amorphous InGaZnO4 quenched at 270 K/ps, 12 non-hydroxyl O atoms (those within 4 Å of the defect) at interstitial H (charge +1; as a hydroxyl; nearest metals Ga at 2.4 Å, Zn at 2.5 Å, Zn at 2.6 Å, In at 2.9 Å and Zn at 2.9 Å) / r2SCAN (remark: not checked against measurements; a learned potential made the glass; includes a lasting rearrangement of the glass; without the cell's charged background, about 0.2 eV higher per unit of positive charge) / average defect-induced change in the initial-state O 1s binding energy of the same atoms: 0.08 eV